Computed values

orthorhombic gold iodide AuI (Cmcm, #63) / vdW-DF2 / VRH shear modulus G: 3.63 GPa / polycrystalline Young's modulus (Hill): 9.62 GPa / VRH Poisson's ratio: 0.325
rhombohedral AcOH (R-3m, #166) / PBEsol / VRH shear modulus G: 40.90 GPa / polycrystalline Young's modulus (Hill): 105.2 GPa / c11: 157.4 GPa / c12: 67.93 GPa / c13: 43.73 GPa
triclinic NbMoWPt2Si6 (P1, #1), P1 order with 100% unlike pairs / PET-MAD-S 1.6 (machine-learned potential) / VRH shear modulus G: 78.99 GPa / polycrystalline Young's modulus (Hill): 206.3 GPa / maximum zone-centre vibrational frequency of the computational cell: 425.6 cm^-1 / total-energy difference E − E(ordered Cm): -7.422 meV atom⁻¹ / VRH Poisson's ratio: 0.306 / speed of sound (longitudinal, polycrystalline): 5.394 km/s
Rb4KNaSb2 (P-6m2) / PET-OMAD-S (machine-learned potential) / VRH shear modulus G: 6.90 GPa / polycrystalline Young's modulus (Hill): 17.46 GPa / c11: 23.49 GPa / c12: 9.86 GPa / c13: 5.60 GPa / c33: 22.75 GPa
orthorhombic Ga2InB2As5 (Imm2, #44) / MACE-MPA-0 (machine-learned potential) / VRH shear modulus G: 29.49 GPa / polycrystalline Young's modulus (Hill): 76.25 GPa / VRH Poisson's ratio: 0.293 / H_V (empirical estimate): 4.453 GPa / speed of sound (longitudinal, polycrystalline): 4.356 km/s / aggregate shear-wave velocity V_S: 2.358 km/s
trigonal Cd3Be5S4Se4 (P3m1, #156) / MACE-MPA-0 (machine-learned potential) / VRH shear modulus G: 17.75 GPa / polycrystalline Young's modulus (Hill): 48.78 GPa / c11: 90.68 GPa / c12: 41.94 GPa / c13: 45.76 GPa / c33: 150.1 GPa
tetragonal Sc4PtAuAg6 intermetallic (I4mm, #107) / PET-OMat-S (machine-learned potential) / VRH shear modulus G: 37.12 GPa / polycrystalline Young's modulus (Hill): 98.54 GPa / c11: 173.6 GPa / c12: 35.88 GPa / c13: 69.52 GPa / c33: 160.5 GPa
LaCo2Ga2 (P4/nmm) / PET-OMat-S (machine-learned potential) / VRH shear modulus G: 23.33 GPa / polycrystalline Young's modulus (Hill): 64.93 GPa / c11: 142.4 GPa / c12: 70.06 GPa / c13: 87.47 GPa / c33: 126.1 GPa